Simulation summary

Eu3Ge4 (Immm) by GGA-PBE -> volume 25.1 Å³/atom
Pt3K2S4 (Fmmm) by HSE -> calculated band gap 2.24 eV
Sr2CrMoO6 (Fm-3m) by GGA-PBE -> formation energy -2.46 eV/atom
bismuth oxysulphide (I4/mmm) by HSE06+D3 -> volume 16.8 Å³/atom
Be4FeTi (F-43m) by r²SCAN -> calculated band gap 0.00 eV
AlCo2B2 (Cmmm) by r²SCAN -> shear modulus 123 GPa, Young's modulus 314 GPa
rubidium(I) oxide (R-3m) by rev-vdW-DF2 -> formation energy -1.04 eV/atom [measured: Rb2O (antifluorite, Fm-3m): formation enthalpy -330 kJ/mol (298 K)]
Ga2RhLi2 (R-3m) by r²SCAN -> density 6.13 g/cm³, cohesive energy 3.40 eV/atom, states at Fermi level 0.34 per eV per atom
CoAg2Cl6 (P-1) by r2SCAN+U (remark: the magnetic order is undecided) -> largest atomic moment 2.68 μB, magnetisation 0.27 T, lead of parallel spins over the best other order 1 meV per magnetic atom
AuCuLu (Imm2) by r²SCAN -> volume 18.6 Å³/atom
EuKCs2F6 (Fm-3m) by GGA-PBE -> calculated band gap 0.00 eV
Tc2CoCdO6 (R3) by r2SCAN+U -> volume 11.6 Å³/atom
SnGaCa (P63/mmc) by r2SCAN+rVV10 -> magnetic moment 0.00 μB/atom
Ga2Pd3Ce (P6/mmm) by GGA-PBE -> formation energy -0.72 eV/atom
cubic perovskite caesium manganese chloride by GGA-PBE -> calculated band gap 2.68 eV
Ti2ScAgTe6 (P-31m) by r2SCAN+rVV10 -> formation energy -0.85 eV/atom
Fe3O6H (Cmc21) by r2SCAN+U -> formation energy -1.24 eV/atom
ReLaC2 (Cmcm) by r²SCAN -> volume 15.8 Å³/atom
Mn2CoPt4 (P2/m) by r²SCAN -> density 15.58 g/cm³, energy above competing phases 35 meV/atom, cohesive energy 5.33 eV/atom, states at Fermi level 0.42 per eV per atom
VMnO4 (Cmmm) by r2SCAN+U -> volume 9.6 Å³/atom
SnZnNiCa6 (Immm), non-spin-polarized by r²SCAN -> density 3.03 g/cm³, cohesive energy 2.72 eV/atom, states at Fermi level 0.681 per eV per atom
CrMn3B4 (Pm) by GGA-PBE -> volume 8.3 Å³/atom
W8VZr (R-3m) by GGA-PBE -> magnetic moment 0.00 μB/atom
CsRbH2 (P4/mmm), start: HSE06 by derived from G0W0@HSE06 -> widening of HSE06's gap by G0W0 1.74 eV